Computed values

diamond-cubic Ge in Fd-3m, N on Ge's site next to Sn on Ge's site, in its lowest form at each charge
functional: HSE06 hybrid DFT
remark: it may have changed its form
E_v-referenced 0/-1 charge-state transition energy at -2% biaxial strain in the (001) plane, most favourable orientation: 0.199 eV

gaseous CoH(cod), name: (1,5-cyclooctadiene)hydridocobalt
functional: ωB97M-V without VV10//ωB97X-D3(BJ)
remark: not checked against measurements; a ground state's spin is unsure
static isotropic electronic polarizability α_iso: 18.1 Å3

amorphous Ga-Zn oxide (Ga:Zn = 1:2), Zn atom (bonded to 4 O; 2.62 Å from the defect) at an O vacancy holding two H (charge +2; as one H on metal and a hydroxyl; the missing O was bonded to 1 Ga and 3 Zn; nearest metals Ga at 1.7 Å, Zn at 2.1 Å, Zn at 2.3 Å, Zn at 2.9 Å and Ga at 3.4 Å)
functional: r2SCAN meta-GGA
remark: not checked against measurements; a learned potential made the glass; without the cell's charged background, about 0.2 eV higher per unit of positive charge; with the core hole its sign may differ
Zn 1s binding energy shift in the initial-state approximation, relative to the Zn mean in the pristine film: 0.96 eV
initial-state Zn 1s core-level binding energy shift relative to the same atom in the defect-free structure: 0.91 eV

isolated slab with 6 metal-atom layers built from bulk P42/nmc ZrO2 in the (101) orientation, indexed on a 3.6 × 3.6 × 5.2 Å cell, with 2 H2O taken up on each face, doped with 1 Al for Zr and 1 interstitial H per 45 Å² cell, dopants in the outermost cation layer
functional: one-shot HSE06 on r2SCAN+rVV10 orbitals and geometries
remark: not checked against measurements
Al solution energy with α-Al2O3 and H2O as reactants and monoclinic ZrO2 as product: -0.291 eV per Al

Pd2Si in P-62m, dissolved Y, rich limits set by the pure elements or spontaneous vacancies, ignoring other compounds
functional: optB86b-vdW on r2SCAN geometries
remark: the same calculation in r2SCAN missed its lab check
equilibrium activation energy Q for diffusion via Pd vacancies in the Pd-rich limit, measured from its lowest-energy site: 3.87 eV
equilibrium activation energy Q for diffusion via Pd vacancies in the Si-rich limit, measured from its lowest-energy site: 1.65 eV

N2H4* → 2 NH2* on Ir(211) with 1.6 EtCp/nm² preadsorbed, A = 1.82 nm²
functional: rev-vdW-DF2
remark: this method missed its lab check on clean surfaces' barriers
E_TS − E_IS, with the adsorbed reactant as initial state: 0.18 eV
activation energy of the reverse reaction from the separately adsorbed products: 2.66 eV

amorphous Al2O3 on the (-201) surface of β-Ga2O3, O atom (bonded to 4 Ga at 1.90 to 2.19 Å; 4.8 Å from the defect's centre; 3.5 Å into the β-Ga2O3 from the interface) at an O vacancy (charge +2; 3.1 Å into the β-Ga2O3 from the interface) in a stack
functional: r2SCAN ΔSCF on HSE06 geometries
remark: atoms' shifts narrowly missed their lab check; one small model of the interface; the glass has partly ordered
O 1s XPS binding-energy shift relative to the mean peak position in defect-free β-Ga2O3: 0.60 eV

Ru/o-Hf0.5Zr0.5O2/Ru stack in short circuit ((111)-oriented Pca2_1 film, (0001)-oriented metal), 6 cation planes thick, ordered alloy, hcp Ru strained to fit the film, abrupt single-domain model, polarization counted from cubic fluorite, with Mo in place of all the outermost cations and 1 O added for each outermost cation at its top interface, polarized toward the top interface
functional: RPBE on r2SCAN+rVV10 geometries
remark: not checked against measurements; rough, as the potential in the film isn't linear; the film became distorted at an interface
ΔΦ_Bn (top interface, vs. stoichiometric interface): 0.29 eV

second TS in the oxidation of the Si-Si linkage of the Si(OH)3-SiH2SiH3 Si cluster by H2O2 in aqueous solution, 3 further explicit waters, etchant at 1 mol/L, multistep oxidation; at this point: Si-O forms, Si-Si breaks, O-O breaks and H transfer
functional: ωB97M-V/SMD//B3LYP-D4
Si-Si Wiberg bond order (bond to the leaving group): 0.60
IAO-derived charge of the silicon center: 1.64 e
IAO-derived partial atomic charge on the Si being displaced: 0.15 e

fluorinated monoclinic HfO2(-111) surface with 18.3 F atoms per nm², one impact of a neutral 50 eV Ar atom, incident along the normal, on a line that passes 1.88 Å from F 1.8 Å above the top and 1.18 Å from F 1.2 Å above the top, slab temperature 0 K, depth below the host's uppermost atom (above it counts as negative)
functional: r2SCAN molecular dynamics
remark: one trajectory, not a mean
potential energy gained by the system at time 30.8 fs: 18.67 eV
potential energy gained by the system at time 151.4 fs: 28.51 eV
potential energy gained by the system at time 271.1 fs: 22.12 eV
potential energy gained by the system at time 325.1 fs: 20.15 eV
potential energy gained by the system at time 397.1 fs: 18.79 eV
potential energy gained by the system at time 439.1 fs: 17.27 eV

hydroxylated α-cristobalite SiO2(101) (single silanols, 4.9 OH/nm²), band of the umbrella of CH3 bonded to N (4 modes per cell) at the reacting site after the step O-SiMe3* + SiH(NMe2)3 → O-SiH(NMe2)2* + SiMe3(NMe2) (earlier: SiMe3(NMe2) binds at O-H and loses NMe2 as HNMe2), simulation cell of 1.6 nm²
functional: r2SCAN+rVV10
remark: not checked against measurements; the product may have lower forms
IR band intensity per simulation cell (electric field along the surface normal): 0.4 km/mol

amorphous In-Ga-Zn oxide (In:Ga:Zn = 5:1:3), O atom (of a hydroxyl; neighbours Zn at 2.15 Å (which has 4 O), In at 2.22 Å (6 O), Zn at 2.33 Å (5 O); H at 0.968 Å; 0.97 Å from the defect) at interstitial H (charge -1; as a hydroxyl; nearest metals Zn at 2.5 Å, Zn at 2.8 Å, In at 2.8 Å, In at 2.8 Å and Zn at 2.8 Å)
functional: HSE06 ΔSCF on r2SCAN geometries
remark: a learned potential made the glass; it may ionize in a larger cell; metals trap two of the electrons, and in HSE06 such forms are almost never as stable as charge +1; includes a lasting rearrangement of the glass; without the cell's charged background, about 0.2 eV higher per unit of positive charge
O 1s core-level shift (CLS) from the mean O binding energy in the pristine film: 1.14 eV